First-principles data

formula; space group; theory; energy of formation [eV per atom]
ScMn31Si8B12; Pm, monoclinic; r2SCAN meta-GGA; -0.33
Ba2CeN2; R-3m; r²SCAN+rVV10; -1.05
niobium selenide Nb2Se; P4/nmm, tetragonal; r²SCAN+rVV10; -0.63
Ti-V-Os compound Ti2VOs3; P-3m1, trigonal; r2SCAN meta-GGA; -0.62
Y5TaN6; P63/mmc; r2SCAN meta-GGA; -1.80
Pd(SeO3)2; P21/c, monoclinic; r²SCAN+rVV10; -0.73
calcium magnesium telluride CaMgTe2; Fd-3m, cubic; r²SCAN+rVV10; -1.44
potassium rhodium oxide KRh3O6; P63/m, hexagonal; r2SCAN meta-GGA; -1.08
InAs3O9; P21/c; HSEsol; -1.34
(COTe)(CO2)7; R3, rhombohedral; r2SCAN meta-GGA; -1.20
CuAl3TeS4; C2, monoclinic; r2SCAN meta-GGA; -0.96
osmium aluminum silicide Os2AlSi; Fm-3m, cubic; r2SCAN meta-GGA; -0.44